Simulation summary

The nitrogen–lithium complex (N_O–Li_Mg) in rock salt magnesia (charge +3, spin 1/2, about Cs symmetry, nucleus: Mg with 5 O at 1.95 to 2.14 Å and 1 N at 2.34 Å, 2.34 Å from the atom with the most spin, mean of 2 alike) was studied in r2SCAN on HSE06 geometries, where its CQ(²⁵Mg) equals 6.92 MHz and its local spin population from Voronoi analysis equals 0.005 electrons.
Within r2SCAN on HSE06 geometries, the magnesium–aluminum complex (Mg_C–Al_C) in diamond (carbon) (charge +1, spin 1, about C3v symmetry, nucleus: Mg with 6 C at 1.99 to 2.25 Å and 1 Al at 2.12 Å, part of the defect, 1.99 Å from the atom with the most spin) is found to have a CQ(²⁵Mg) of -10.8 MHz and a local spin population from Voronoi analysis of 0.093 electrons.
The magnesium–boron complex (Mg_Si–B_C) in 4H-carborundum (4H polytype, charge -2, spin 1/2, on the quasi-cubic site of C and the quasi-cubic site of Si, about C3v symmetry, nucleus: Mg with 3 C at 2.07 Å and 1 B at 2.21 Å, part of the defect, 2.21 Å from the atom with the most spin) was studied in DD-PBE0 on HSE06 geometries, where its CQ(²⁵Mg) equals 15.3 MHz and its local spin population from Voronoi analysis equals 0.108 electrons.
Within DD-PBE0 on HSE06 geometries, the vacancy–magnesium complex (Va_O–Mg_Hf) in orthorhombic hafnium dioxide (HfO2) (Pca2_1) (charge -1, spin 1/2, on the O site with 3 Hf at a mean 2.10 Å, about C1 symmetry, nucleus: Mg with 6 O at 2.10 to 2.47 Å, part of the defect, 3.95 Å from the atom with the most spin) (remark: the electron may be partly the host's own) is found to have a CQ(²⁵Mg) of -7.48 MHz and a local spin population from Voronoi analysis of 0.128 electrons.
The vacancy–magnesium complex (Va_N–Mg_B) in cubic boron nitride (BN) (F-43m) (charge +1, spin 1/2, about C3v symmetry, nucleus: Mg with 3 N at 1.91 Å, part of the defect, 2.48 Å from the atom with the most spin) was studied in hybrid DFT (HSE06), where its CQ(²⁵Mg) equals 4.67 MHz, its asymmetry of the EFG tensor equals 0.00, its local spin population from Voronoi analysis equals 0.165 electrons, its net s-electron spin within the atom's projector augmented-wave sphere equals 0.021 electrons, its p contribution to the site's PAW-sphere spin magnetisation equals 0.030 electrons and its d contribution to the site's PAW-sphere spin magnetisation equals 0.003 electrons.
The phosphorus–magnesium complex (P_N–Mg_Ga) in alpha-gallium(III) nitride (charge 0, spin 1/2, about C3v symmetry, nucleus: Mg with 3 N at 1.99 Å and 1 P at 2.49 Å, part of the defect, 2.49 Å from the atom with the most spin) was studied in PBEsol on HSE06 geometries, where its CQ(²⁵Mg) equals 20.5 MHz and its local spin population from Voronoi analysis equals 0.045 electrons.
B on Si's site next to Mg on Si's site in β-Si3N4 (P63/m) (charge -2, spin 1/2, about Cs symmetry, nucleus: Mg with 4 N at 1.93 to 2.00 Å, part of the defect, 2.0 Å from the atom with the most spin) was studied in PBEsol on HSE06 geometries, where its CQ(²⁵Mg) equals -5.45 MHz and its local spin population from Voronoi analysis equals 0.000 electrons.
Within PBEsol on HSE06 geometries, the magnesium–lithium complex (Mg_Zn–Li_Zn) in zincite (zinc(II) oxide) (charge 0, spin 1/2, about Cs symmetry, nucleus: Mg with 4 O at 1.93 to 1.97 Å, part of the defect, 3.28 Å from the atom with the most spin) (remark: another electronic state than HSE06's) is found to have a CQ(²⁵Mg) of -3.16 MHz and a local spin population from Voronoi analysis of 0.000 electrons.
The yttrium–magnesium complex (Y_Al–Mg_Al) in wurtzite aluminium nitride (charge 0, spin 1/2, about Cs symmetry, nucleus: Mg with 4 N at 1.98 to 2.12 Å, part of the defect, 2.12 Å from the atom with the most spin) was studied in PBEsol on HSE06 geometries, where its CQ(²⁵Mg) equals 13.0 MHz and its local spin population from Voronoi analysis equals 0.004 electrons.
Within DD-PBE0 on HSE06 geometries, the magnesium–hafnium complex (Mg_Al–Hf_Al) in θ-aluminium oxide (C2/m) (charge +1, spin 1/2, on the Al site with 6 O at a mean 1.93 Å and the Al site with 6 O at a mean 1.93 Å, about C1 symmetry, nucleus: Mg with 6 O at 1.97 to 2.09 Å, part of the defect, 2.08 Å from the atom with the most spin) (remark: HSE06, which gave the structure, may spread the hole too far) is found to have a CQ(²⁵Mg) of 7.74 MHz and a local spin population from Voronoi analysis of -0.003 electrons.
Within r2SCAN on HSE06 geometries, the magnesium–carbon complex (Mg_Zr–C_O) in monoclinic zirconium oxide (P2_1/c) (charge +1, spin 1/2, on the O site with 3 Zr at a mean 2.09 Å, about C1 symmetry, nucleus: Mg with 4 O at 1.95 to 2.05 Å and 1 C at 2.10 Å, part of the defect, 2.1 Å from the atom with the most spin) (remark: this charge is never the stable one; the sign means little, as η is near 1) is found to have a CQ(²⁵Mg) of 7.90 MHz.